Within HSE06, BaAg₅Zn₂(010) surface (Immm) (11.4 Å film) is found to have an E_vac − EF of 3.5 eV.
Within HSE06, a neutral vanadium monovacancy in TiV₂MoO₁₀ (P4) (28-atom cell, from the pure elements) (remark: doubtful: it includes the strain energy of another functional's geometry) is found to have a formation enthalpy of 11.1 eV.
A Te substitutional on S (next to 1 Mo and 2 Nb) in a sheet of NbMoS₂Se₂ (1 in 12) was studied in WC (remark: doubtful), where its E_vac − EF equals 5.6 eV.
Within GGA-PBEsol, Mg substituting for In (6-fold site) in Pt2In3 (P-3m1) (1 in 18) (remark: doubtful) is found to have a substitutional energy of -0.8 eV.
A neutral Hg monovacancy (next to 1 S and 3 Te) in Hg₂Zn₄STe₅ (Cm) (36-atom cell, from the pure elements) was studied in GGA-PBEsol, where its formation enthalpy equals 1.5 eV.
Within PET-OMAD-S (machine-learned potential), BaCuSi(112̄0) surface (P6̄m2) (10.3 Å film) is found to have a surface formation energy of 0.8 J m-2.
AuSn₂Bi (R3m) was studied in MACE-MPA-0 (machine-learned potential), where its minimum optical phonon frequency ω_min at the Γ point (imaginary modes negative) equals 47.61 cm-1.
Within r²SCAN, the (100) surface of Zr8N3O2 (C2/m) (15.6 Å film) is found to have an avg. NN distance rNN of 2.207 Å, a film thickness measured between the outermost atomic centers of 15.01 Å and a shortest interatomic distance d_min of 2.057 Å.
Within TPSS, a Pb substitutional on Tl in NaTlO (Pmmn) (1 in 8) (remark: doubtful) is found to have a net magnetic moment of the simulation cell (spin only) of 0.000 μ_B and a maximum local spin moment of 0.000 μ_B.
Ba3SrPo4 (Pm-3m) was studied in PBEsol+D3, where its me* equals 0.27 m_0.
A free-standing 2D crystal of SnZnSSe (P3m1) (1 layer) was studied in LDA, where its cleavage energy equals 0.2 J m-2.
Ga₃NAsSb (Imm2) was studied in SevenNet-0 (machine-learned potential), where its elastic Debye temperature θD equals 203.2 K.